{"formula": "barium lead rhodium germanide BaPbRhGe2", "sg": "I4mm", "xc": "SevenNet-l3i5 (machine-learned potential)", "single-crystal elastic constant C44 [GPa]": 16.23, "polycrystalline Poisson's ratio ν (Hill average)": 0.377, "longitudinal wave speed c_L in a polycrystal [km/s]": 3.324, "transverse elastic wave velocity in the polycrystal [km/s]": 1.477, "Debye characteristic temperature from elastic data [K]": 170.3}
{"formula": "ordered Fe3Ga0.5Al0.5", "sg": "P4/mmm", "xc": "SevenNet-0 (machine-learned potential)", "single-crystal elastic constant C44 [GPa]": 103.3, "polycrystalline Poisson's ratio ν (Hill average)": 0.350}
{"formula": "CdZn5Se4Te2", "sg": "P31m", "xc": "SevenNet-l3i5 (machine-learned potential)", "single-crystal elastic constant C44 [GPa]": 15.39, "polycrystalline Poisson's ratio ν (Hill average)": 0.337, "longitudinal wave speed c_L in a polycrystal [km/s]": 3.757, "transverse elastic wave velocity in the polycrystal [km/s]": 1.864, "Debye characteristic temperature from elastic data [K]": 208.6}
{"formula": "Ti5WRu4 intermetallic", "sg": "P4/mmm", "case": "constrained to the V5WRu4 lattice", "xc": "PET-OMat-S (machine-learned potential)", "single-crystal elastic constant C44 [GPa]": 103.7, "polycrystalline Poisson's ratio ν (Hill average)": 0.316, "longitudinal wave speed c_L in a polycrystal [km/s]": 6.620, "transverse elastic wave velocity in the polycrystal [km/s]": 3.433, "Debye characteristic temperature from elastic data [K]": 476.9}
{"formula": "HfPdCuIn", "sg": "F-43m", "xc": "r²SCAN", "single-crystal elastic constant C44 [GPa]": 78.38, "polycrystalline Poisson's ratio ν (Hill average)": 0.368, "longitudinal wave speed c_L in a polycrystal [km/s]": 4.286, "transverse elastic wave velocity in the polycrystal [km/s]": 1.960, "Debye characteristic temperature from elastic data [K]": 256.7}
{"formula": "KHF2", "sg": "P63/mmc", "case": "on the lattice of TlHF2", "xc": "SevenNet-0 (machine-learned potential)", "single-crystal elastic constant C44 [GPa]": 4.86, "polycrystalline Poisson's ratio ν (Hill average)": 0.222, "longitudinal wave speed c_L in a polycrystal [km/s]": 3.505, "transverse elastic wave velocity in the polycrystal [km/s]": 2.096, "Debye characteristic temperature from elastic data [K]": 254.5}
{"formula": "magnesium cobalt manganese boride MgCoMn2B", "sg": "P4/mmm", "xc": "PET-OMat-S (machine-learned potential)", "single-crystal elastic constant C44 [GPa]": 48.25, "polycrystalline Poisson's ratio ν (Hill average)": 0.258, "longitudinal wave speed c_L in a polycrystal [km/s]": 5.891, "transverse elastic wave velocity in the polycrystal [km/s]": 3.364, "Debye characteristic temperature from elastic data [K]": 478.8}
{"formula": "magnesium copper phosphide MgCuP", "sg": "P4/nmm", "xc": "GGA-PBEsol", "single-crystal elastic constant C44 [GPa]": 58.74, "polycrystalline Poisson's ratio ν (Hill average)": 0.296, "longitudinal wave speed c_L in a polycrystal [km/s]": 6.049, "transverse elastic wave velocity in the polycrystal [km/s]": 3.254, "Debye characteristic temperature from elastic data [K]": 440.6}
{"formula": "Ga2BP2As", "sg": "I-4m2", "case": "constrained to the Al2BP2As lattice", "xc": "PET-OMat-S (machine-learned potential)", "single-crystal elastic constant C44 [GPa]": 61.43, "polycrystalline Poisson's ratio ν (Hill average)": 0.247, "longitudinal wave speed c_L in a polycrystal [km/s]": 6.078, "transverse elastic wave velocity in the polycrystal [km/s]": 3.524, "Debye characteristic temperature from elastic data [K]": 441.4}
{"formula": "Co4Au5 intermetallic", "sg": "I4/mmm", "xc": "EAM (force field)", "remark": "doubtful: it relaxed to a cell whose proportions differ from the given one's by over 8%", "single-crystal elastic constant C44 [GPa]": 70.95, "polycrystalline Poisson's ratio ν (Hill average)": 0.383, "longitudinal wave speed c_L in a polycrystal [km/s]": 3.903, "transverse elastic wave velocity in the polycrystal [km/s]": 1.702, "Debye characteristic temperature from elastic data [K]": 235.3}
{"formula": "titanium gallium fluoride TiGaF6", "sg": "R-3", "xc": "SevenNet-0 (machine-learned potential)", "single-crystal elastic constant C44 [GPa]": 34.82, "polycrystalline Poisson's ratio ν (Hill average)": 0.002, "longitudinal wave speed c_L in a polycrystal [km/s]": 3.987, "transverse elastic wave velocity in the polycrystal [km/s]": 2.817, "Debye characteristic temperature from elastic data [K]": 374.9}
{"formula": "ZnSnBi2 intermetallic", "sg": "P4/mmm", "xc": "PET-OMat-S (machine-learned potential)", "single-crystal elastic constant C44 [GPa]": 1.96, "polycrystalline Poisson's ratio ν (Hill average)": 0.442}
{"formula": "Mn2AlPt intermetallic", "sg": "P4/mmm", "xc": "HISS", "remark": "not the ground state", "single-crystal elastic constant C44 [GPa]": 86.30, "largest atomic spin magnetic moment [Bohr magnetons]": 4.266}
{"formula": "manganese sulfide Mn5S6", "sg": "P-31c", "xc": "SevenNet-l3i5 (machine-learned potential)", "remark": "not the ground state", "single-crystal elastic constant C44 [GPa]": 24.46, "polycrystalline Poisson's ratio ν (Hill average)": 0.306, "longitudinal wave speed c_L in a polycrystal [km/s]": 4.834, "transverse elastic wave velocity in the polycrystal [km/s]": 2.558, "Debye characteristic temperature from elastic data [K]": 329.0}
{"formula": "CoFe2Ni9", "sg": "P4/mmm", "xc": "MACE-MPA-0 (machine-learned potential)", "single-crystal elastic constant C44 [GPa]": 136.1, "polycrystalline Poisson's ratio ν (Hill average)": 0.290, "longitudinal wave speed c_L in a polycrystal [km/s]": 6.364, "transverse elastic wave velocity in the polycrystal [km/s]": 3.463, "Debye characteristic temperature from elastic data [K]": 515.6}
{"formula": "Ti3NbC2N2", "sg": "R3m", "xc": "PET-OMat-S (machine-learned potential)", "single-crystal elastic constant C44 [GPa]": 170.3, "polycrystalline Poisson's ratio ν (Hill average)": 0.250, "longitudinal wave speed c_L in a polycrystal [km/s]": 8.950, "transverse elastic wave velocity in the polycrystal [km/s]": 5.167, "Debye characteristic temperature from elastic data [K]": 785.8}
{"formula": "In8N3As4Bi", "sg": "P3m1", "xc": "PET-OMAD-S (machine-learned potential)", "single-crystal elastic constant C44 [GPa]": 10.36, "polycrystalline Poisson's ratio ν (Hill average)": 0.390, "longitudinal wave speed c_L in a polycrystal [km/s]": 3.552, "transverse elastic wave velocity in the polycrystal [km/s]": 1.509, "Debye characteristic temperature from elastic data [K]": 176.2}
{"formula": "CoCu5 intermetallic", "sg": "P4/mmm", "xc": "MACE-MPA-0 (machine-learned potential)", "single-crystal elastic constant C44 [GPa]": 83.66, "polycrystalline Poisson's ratio ν (Hill average)": 0.332, "longitudinal wave speed c_L in a polycrystal [km/s]": 4.857, "transverse elastic wave velocity in the polycrystal [km/s]": 2.434, "Debye characteristic temperature from elastic data [K]": 356.5}
{"formula": "Rb3PoF", "sg": "Pm-3m", "xc": "GGA-PBEsol", "single-crystal elastic constant C44 [GPa]": 11.28, "polycrystalline Poisson's ratio ν (Hill average)": 0.234, "longitudinal wave speed c_L in a polycrystal [km/s]": 2.729, "transverse elastic wave velocity in the polycrystal [km/s]": 1.608, "Debye characteristic temperature from elastic data [K]": 163.9}
{"formula": "zirconium tantalum silicide ZrTa2Si2", "sg": "P4/mbm", "xc": "MACE-MPA-0 (machine-learned potential)", "single-crystal elastic constant C44 [GPa]": 140.1, "polycrystalline Poisson's ratio ν (Hill average)": 0.225, "longitudinal wave speed c_L in a polycrystal [km/s]": 5.479, "transverse elastic wave velocity in the polycrystal [km/s]": 3.264, "Debye characteristic temperature from elastic data [K]": 423.5}
{"formula": "ruthenium indium fluoride RuInF6", "sg": "R-3m", "xc": "r²SCAN", "remark": "not the ground state", "single-crystal elastic constant C44 [GPa]": 5.65, "largest atomic spin magnetic moment [Bohr magnetons]": 1.781, "polycrystalline Poisson's ratio ν (Hill average)": 0.280, "longitudinal wave speed c_L in a polycrystal [km/s]": 2.322, "transverse elastic wave velocity in the polycrystal [km/s]": 1.284, "Debye characteristic temperature from elastic data [K]": 171.8}
{"formula": "BaMg2Cd3 intermetallic", "sg": "P4/mmm", "xc": "PET-OMat-S (machine-learned potential)", "single-crystal elastic constant C44 [GPa]": 22.46, "polycrystalline Poisson's ratio ν (Hill average)": 0.291, "longitudinal wave speed c_L in a polycrystal [km/s]": 2.989, "transverse elastic wave velocity in the polycrystal [km/s]": 1.622, "Debye characteristic temperature from elastic data [K]": 180.5}
{"formula": "calcium strontium uranium oxide Ca2SrUO6", "sg": "R-3", "xc": "MACE-MPA-0 (machine-learned potential)", "single-crystal elastic constant C44 [GPa]": 40.66, "polycrystalline Poisson's ratio ν (Hill average)": 0.293, "longitudinal wave speed c_L in a polycrystal [km/s]": 5.366, "transverse elastic wave velocity in the polycrystal [km/s]": 2.905, "Debye characteristic temperature from elastic data [K]": 381.0}
{"formula": "cesium rhodium bromide Cs2RhBr5", "sg": "P4/mmm", "xc": "SevenNet-0 (machine-learned potential)", "single-crystal elastic constant C44 [GPa]": 3.32, "polycrystalline Poisson's ratio ν (Hill average)": 0.311, "longitudinal wave speed c_L in a polycrystal [km/s]": 1.912, "transverse elastic wave velocity in the polycrystal [km/s]": 1.001, "Debye characteristic temperature from elastic data [K]": 97.69}
{"formula": "potassium yttrium oxide KYO2", "sg": "P63/mmc", "case": "under an applied pressure of 10 GPa", "xc": "PET-OMat-S (machine-learned potential)", "single-crystal elastic constant C44 [GPa]": 46.52, "polycrystalline Poisson's ratio ν (Hill average)": 0.283, "longitudinal wave speed c_L in a polycrystal [km/s]": 6.784, "transverse elastic wave velocity in the polycrystal [km/s]": 3.734, "Debye characteristic temperature from elastic data [K]": 504.7}
{"formula": "ordered Mg0.25Hg0.75S", "sg": "P-43m", "xc": "LDA", "single-crystal elastic constant C44 [GPa]": 18.47, "polycrystalline Poisson's ratio ν (Hill average)": 0.416, "longitudinal wave speed c_L in a polycrystal [km/s]": 3.574, "transverse elastic wave velocity in the polycrystal [km/s]": 1.356, "Debye characteristic temperature from elastic data [K]": 158.5}
{"formula": "MoNi2Cu intermetallic", "sg": "I4/mmm", "xc": "MACE-MPA-0 (machine-learned potential)", "single-crystal elastic constant C44 [GPa]": 130.1, "polycrystalline Poisson's ratio ν (Hill average)": 0.317, "longitudinal wave speed c_L in a polycrystal [km/s]": 6.138, "transverse elastic wave velocity in the polycrystal [km/s]": 3.174, "Debye characteristic temperature from elastic data [K]": 458.4}
{"formula": "Zr6CuGa2 intermetallic", "sg": "P-62m", "xc": "MACE-MPA-0 (machine-learned potential)", "single-crystal elastic constant C44 [GPa]": 50.69, "polycrystalline Poisson's ratio ν (Hill average)": 0.333, "longitudinal wave speed c_L in a polycrystal [km/s]": 4.783, "transverse elastic wave velocity in the polycrystal [km/s]": 2.394, "Debye characteristic temperature from elastic data [K]": 295.2}
{"formula": "Nb3TiC2Sn2", "sg": "P3m1", "xc": "PET-OMAD-S (machine-learned potential)", "single-crystal elastic constant C44 [GPa]": 95.92, "polycrystalline Poisson's ratio ν (Hill average)": 0.278, "longitudinal wave speed c_L in a polycrystal [km/s]": 5.631, "transverse elastic wave velocity in the polycrystal [km/s]": 3.122, "Debye characteristic temperature from elastic data [K]": 417.4}
{"formula": "lanthanum lead tin oxide La2PbSnO6", "sg": "R3", "xc": "SevenNet-0 (machine-learned potential)", "single-crystal elastic constant C44 [GPa]": 34.00, "polycrystalline Poisson's ratio ν (Hill average)": 0.337, "longitudinal wave speed c_L in a polycrystal [km/s]": 4.271, "transverse elastic wave velocity in the polycrystal [km/s]": 2.117, "Debye characteristic temperature from elastic data [K]": 275.5}
{"formula": "dysprosium zinc silicide DyZnSi", "sg": "P-6m2", "xc": "MACE-MPA-0 (machine-learned potential)", "single-crystal elastic constant C44 [GPa]": 59.62, "polycrystalline Poisson's ratio ν (Hill average)": 0.215, "longitudinal wave speed c_L in a polycrystal [km/s]": 4.920, "transverse elastic wave velocity in the polycrystal [km/s]": 2.966, "Debye characteristic temperature from elastic data [K]": 361.5}
{"formula": "NbRuCo2 intermetallic", "sg": "I4/mmm", "xc": "SevenNet-0 (machine-learned potential)", "remark": "doubtful: it relaxed to a cell whose proportions differ from the given one's by over 8%", "single-crystal elastic constant C44 [GPa]": 64.62, "polycrystalline Poisson's ratio ν (Hill average)": 0.402, "longitudinal wave speed c_L in a polycrystal [km/s]": 5.322, "transverse elastic wave velocity in the polycrystal [km/s]": 2.159, "Debye characteristic temperature from elastic data [K]": 309.8}